Hf2GeAs3 (P-4m2), neutral germanium-site vacancy (V_Ge), 24-atom simulation cell, with respect to the elemental phases by OFR2 (remark: doubtful: it includes the strain energy of another functional's geometry) -> E_form 0.3 eV